Simulation summary

Task: estimate the transition-state theory on r2SCAN+rVV10 result for the reaction [C6H6N]* + HfCl4 → Cl* + [C6H6N]HfCl3 at a full inhibitor layer of aniline (bound by aniline → C6H6N* + ½ H2; 3.5 per nm²) on (110) face of tungsten with a half monolayer of atomic oxygen adsorbed in threefold hollow positions (2×1 periodicity) (surface cell area 1.70 nm², p = 10 Pa) (remark: not checked against measurements; from a constrained structure, not a true saddle; the top may be a constrained point on the way into the layer; with estimated vibrations).
Answer: log10 of the net rate per site in s⁻¹, ignoring competing reactions (150 °C) -13.0, log10 of the net rate per site in s⁻¹, ignoring competing reactions (250 °C) -10.5 and log10 of the net rate per site in s⁻¹, ignoring competing reactions (350 °C) -8.8